{"compound": "orthorhombic Sc2HfS4", "space_group": "Cmmm, No. 65", "method": "r²SCAN with the coupling to phonons", "r2SCAN Sommerfeld coefficient [mJ/(mol K²)]": 11.87}
{"compound": "tetragonal LaFeSi", "space_group": "P4/nmm, No. 129", "method": "DFT (r2SCAN)", "net magnetization [μB/atom]": 0.00}
{"compound": "orthorhombic Cs3Na2I5", "space_group": "Immm, No. 71", "method": "r²SCAN+rVV10", "net magnetization [μB/atom]": 0.00}
{"compound": "rhombohedral MgAg3In3", "space_group": "R-3, No. 148", "method": "DFT (r2SCAN)", "net magnetization [μB/atom]": 0.00}
{"compound": "orthorhombic CaOs2Al10", "space_group": "Cmcm, No. 63", "method": "DFT (r2SCAN)", "ΔEf [eV/atom]": -0.44}
{"compound": "cubic VPd6Al(100)", "space_group": "Fm-3m, No. 225", "method": "DFT (r2SCAN)", "E_surf [J m⁻²]": 1.77}
{"compound": "monoclinic KCu4MgV3O13", "space_group": "P21/m, No. 11", "method": "r²SCAN+U", "net magnetization [μB/atom]": 0.00}
{"compound": "orthorhombic FeGaO3", "method": "r²SCAN+U", "cell volume per atom [Å^3/atom]": 10.5}
{"compound": "monoclinic Na2Bi4O7", "space_group": "C2/c, No. 15", "method": "DD-r²SCANH with spin-orbit coupling", "bandgap difference (lowest direct − fundamental, DD-r2SCANH) [eV]": 0.13}
{"compound": "orthorhombic TaW5", "space_group": "Cmmm, No. 65", "method": "derived from Eliashberg theory (on r²SCAN's linear response, with PBEsol's spin-orbit correction)", "thermodynamic critical field Hc at 0 K [mT]": 0}
{"compound": "monoclinic LaNb3O9", "space_group": "C2/m, No. 12", "method": "r²SCAN+rVV10", "cell volume per atom [Å^3/atom]": 14.1}
{"compound": "tetragonal Cu8Be", "space_group": "I4/mmm, No. 139", "system": "spin-orbit: if heavy", "method": "DFT (r2SCAN)", "phonon-limited resistivity at 300 K along the most conductive direction (r2SCAN, with any spin-orbit correction) [micro-ohm cm]": 3.10, "resistivity anisotropy ρ_max/ρ_min (r2SCAN, with any spin-orbit correction)": 1.01, "r2SCAN Ziman electron-phonon resistivity at 77 K, SOC-corrected where applicable [micro-ohm cm]": 0.43, "relative temperature coefficient of the electron-phonon resistivity, d(ln ρ)/dT, at 300 K [% per K]": 0.382, "r2SCAN Drude scattering time τ of electrons at 300 K, including any SOC correction [fs]": 24.2, "plasma energy ħω_p calculated with r2SCAN, including any SOC shift [eV]": 8.06}